## ordered Mg0.25Zn0.75O(100) [I4/mmm, no. 139], slab thickness = 8.5 Å
rigid-ion Morse (force field) results
surface energy σ: 1.0 J/m2

## CoCu6Al(11-20) [R-3m, no. 166], slab thickness = 6.0 Å
PBEsol results
surface energy σ: 1.7 J/m2

## Mn5Co [P-62m], (10-10) surface, 3.7 Å film
PBEsol+SOC results
remark: doubtful
surface energy σ: 3.5 J/m2

## Nb2IrSi2(100) [P4/mbm, no. 127], slab thickness = 12.2 Å
LDA results
remark: doubtful: it includes the strain energy of another functional's geometry
surface energy σ: 2.7 J/m2

## NbWGe4(110) [C2/m, no. 12], slab thickness = 9.3 Å
PBEsol results
surface energy σ: 1.9 J/m2

## CaMgCu2P2 [P-3m1], (11-20) surface, 3.9 Å film
HSE06 results
remark: doubtful: it includes the strain energy of another functional's geometry
surface energy σ: 0.9 J/m2

## TaVW4 [P4/mmm], (110) surface, 8.9 Å film
MACE-MPA-0 (machine-learned potential) results
surface energy σ: 3.0 J/m2

## ScAgSe2(001) [P2_12_12_1, no. 19], slab thickness = 19.6 Å
HSE06 results
surface energy σ: 0.4 J/m2

## Hf6Al2N(111) [Fm-3m, no. 225], slab thickness = 15.0 Å
PBEsol results
surface energy σ: 2.0 J/m2

## Pd2P(311) [Fm-3m, no. 225], slab thickness = 8.5 Å
rev-vdW-DF2 results
remark: doubtful: it includes the strain energy of another functional's geometry
surface energy σ: 1.3 J/m2

## Sc3CoAl3Sn2 [P-62m], (10-10) surface, 6.0 Å film
HSE06 results
remark: doubtful: it includes the strain energy of another functional's geometry
surface energy σ: 1.2 J/m2

## Ca3RhCu(001) [Pmmn, no. 59], slab thickness = 12.9 Å
PET-OMAD-S (machine-learned potential) results
surface energy σ: 0.6 J/m2